compound & symmetry & system & functional & remark & result \\
\hline
Lu$_{2}$Sc$_{4}$Al$_{2}$N & I4/mmm, #139 & - & DFT (r2SCAN) & - & ρ$_{calc}$ 5.436 g/cm3; mean nearest-neighbor separation 2.421 Å; a-axis lattice constant 6.329 Å; cell parameter along the c axis 9.115 Å; mean nearest-neighbour (NN) separation for scandium 2.179 Å; mean nearest-neighbour (NN) separation for lutetium 2.283 Å \\
PbSnS$_{2}$ & P2$_{1}$/c, #14 & freestanding sheet, N = 2 layers & hybrid DFT (HSE06) & - & electron affinity (EA) 2.8 eV \\
Pd$_{5}$Au$_{2}$Zn$_{2}$(010) surface & C2/m, #12 & 7.9 Å thin film & r²SCAN+SOC & doubtful & density of states within about 0.2 eV of the Fermi energy 0.371 states/eV per atom \\
RbVO3 & Pbcm & (010) surface, 11.3 Å film & mBEEF & doubtful: it includes the strain energy of another functional's geometry & γ$_{surf}$ 0.3 J m⁻² \\
Ta$_{3}$MoN$_{4}$ & P2/m, #10 & - & DFT-PBEsol & - & V/N 10 Å3/atom \\
Pt$_{2}$NiCuAl$_{6}$ & P3m1, #156 & neutral interstitial Pt (Pt$_{\mathrm{i}}$), 30 atoms per supercell, pure elements as reference & vdW-DF-cx & doubtful: it includes the strain energy of another functional's geometry & defect formation enthalpy ΔH$_{f}$ -1.7 eV \\
calcium fluorotitanate (CaTiF$_{6}$) & Fm$\bar{3}$m, #225 & F-site O (O$_{\mathrm{F}}$), 1 in every 24 substituted & SOGGA & - & net spin magnetisation per cell 1 μB; maximum atom-resolved spin moment 0.716 μB \\
Sr2Rh4BiSb3 & C222 & As substituting for Sb (5-fold site), 1 in 9 & PET-MAD-S 1.6 (machine-learned potential) & - & substitution energy -0.2 eV \\
RuRh2NiAl4 & P4mm & - & r²SCAN+rVV10 & - & density of states within about 0.2 eV of the Fermi energy 0.245 states/eV per atom \\
lanthanum yttriate (LaYO$_{3}$) & P6/mmm, #191 & O-site N (N$_{\mathrm{O}}$), 1 in every 18 substituted & DFT (LDA) & - & net spin magnetisation per cell 1 μB \\
Cd$_{5}$ZnS$_{4}$Te$_{2}$ & P3m1, #156 & neutral S vacancy (V$_{\mathrm{S}}$) (site 1 of 4), 36 atoms per supercell, pure elements as reference & hybrid DFT (HSE06) & doubtful: it includes the strain energy of another functional's geometry & defect formation enthalpy ΔH$_{f}$ 3.1 eV \\
HgAsP & R3m, #160 & - & hybrid DFT (HSE06) & doubtful & computed lowest direct bandgap 1.380 eV \\